Compound & Space group & Case & Functional & Maximum local magnetic moment (PBEsol+U+V) [Bohr magnetons] \\
\hline
monoclinic KVOF3 & #8 & element: V & PBEsol+U+V (U and V by linear response) & 0.72 \\
K3FeF6 & Fm-3m & - & PBEsol+U+V (U and V by linear response) & 3.94 \\
CoMnSe2 & P-3m1 & element: Co & PBEsol+U+V (U and V by linear response) & 4.44 \\
monoclinic La2CrO2I4 & #11 & element: Cr & PBEsol+U+V (U and V by linear response) & 3.83 \\
monoclinic CaFeF5 & #15 & - & PBEsol+U+V (U and V by linear response) & 3.91 \\
monoclinic LiCuFeF6 & #3 & element: Cu & PBEsol+U+V (U and V by linear response) & 3.94 \\
rhombohedral Ac2NiMnO6 & #148 & element: Mn & PBEsol+U+V (U and V by linear response) & 2.92 \\
monoclinic Mn4AsCl5 & #12 & element: Mn & PBEsol+U+V (U and V by linear response) & 4.49 \\
rhombohedral YCr(BO3)2 & #148 & element: Cr & PBEsol+U+V (U and V by linear response) & 2.52 \\
tetragonal SrCuO2 & #131 & element: Cu & PBEsol+U+V (U and V by linear response) & 0.59 \\
monoclinic CoFeO(PO4) & #15 & element: Co & PBEsol+U+V (U and V by linear response) & 3.89 \\
hexagonal Ba2CrRuO6 & #186 & element: Cr & PBEsol+U+V (U and V by linear response) & 2.38 \\
Co2Mn3F10 & C2/m & element: Mn & PBEsol+U+V (U and V by linear response) & 4.23 \\
monoclinic Ca4FeO5 & #8 & element: Fe & PBEsol+U+V (U and V by linear response) & 3.51 \\
monoclinic FeS2O6F2 & #5 & - & PBEsol+U+V (U and V by linear response) & 3.49 \\
CaMnSi2O6 & C2 & element: Mn & PBEsol+U+V (U and V by linear response) & 4.23 \\